First-principles data

1. CsCl-type LaHg (Pm-3m), +3% biaxial strain in the (001) plane, other dimensions held: DFT (PBEsol) (remark: without LO-TO splitting) ω_max(Γ) 66 1/cm